Task: estimate the r2SCAN on r2SCAN+rVV10 geometries result for a freestanding (100)-oriented film of rocksalt MgO (Fm-3m, 7 cation layers thick) (p(3×3), clean surfaces, 1 Sr on Mg sites per 79 Å², dopants one cation layer below the surface) (remark: not checked against measurements).
Answer: solution energy (taking up rock-salt SrO and giving off rock-salt MgO) 2.835 eV per Sr and E_vac offset change vs. undoped film (dopant-side face − far face) 0.04 eV

Q: What does r2SCAN+rVV10 give for an unsupported (010) nanosheet comprising 6 cationic layers of orthorhombic Pca21-Hf0.5Zr0.5O2 (polarization on c, alternating Hf and Zr layers, (2×1) cell, bare surfaces, 1 Sr-for-Hf substitution and 1 O vacancy per 53 Å² cell, dopants in the middle layers) (remark: not checked against measurements; includes a lasting rearrangement of the host; includes a rearrangement of a face)?
A: The energy of solution of rock-salt SrO with formation of monoclinic HfO2 is 0.007 eV per Sr and the absolute change in vacuum-level offset upon doping is 1.29 eV.